Simulation summary

According to DFT-LDA, a sheet of alpha-HgI2 (P42/nmc) (5 layers) has a valence band maximum below the vacuum level of 6.16 eV.
According to GGA-PBEsol, a (11-20)-oriented surface of akimotoite (MgSiO3) (film 4.7 angstroms in thickness) has a valence band maximum below the vacuum level of 6.66 eV.
According to PBE+D3(BJ), a (1 0 0)-oriented Li2Sr2CTe surface (Pmn21) (film 6.2 angstroms in thickness) has a valence band maximum below the vacuum level of 1.98 eV.
According to r2SCAN+D3(BJ)-ATM, a sheet of YLuCl6 (C2) (2 layers) has a valence band maximum below the vacuum level of 8.60 eV.
At the PBE+D3(BJ) level, a sheet of In2TeSe (R3m) (3 layers) (remark: doubtful) shows a valence band maximum below the vacuum level of 4.99 eV.
According to GGA-PBE, a (0 0 1)-oriented GeSi3 surface (Cmcm) (7.8 Å thick hydrogen-passivated film) has a valence band maximum below the vacuum level of 4.70 eV.
According to HSE06@PBE, a 2D sheet of MoSSe (Pnma) (1L) has a valence band maximum below the vacuum level of 5.67 eV.
According to r²SCAN, a (1 0 0)-oriented Ag2HgSiTe4 surface (I-42m) (film 15.7 angstroms in thickness) has a valence band maximum below the vacuum level of 5.60 eV.
At the DFT-LDA level, Ge substituting for B in a sheet of BN (1 in 16) (remark: doubtful) shows a valence band maximum below the vacuum level of 5.17 eV.
According to HSE03, a (0001)-oriented t-Te surface (film 6.0 angstroms in thickness) has a valence band maximum below the vacuum level of 5.50 eV. Experiment gives Te (P3121) an ionisation energy of 4.9 eV (photoemission threshold).
According to HSE06@PBE, a (1 0 0)-oriented tetragonal HfO2 surface (film 3.6 angstroms in thickness) has a valence band maximum below the vacuum level of 7.30 eV.
According to GGA-PBE, a (1 0 0)-oriented In4GaAs5 surface (Imm2) (film 6.5 angstroms in thickness) has a valence band maximum below the vacuum level of 4.93 eV.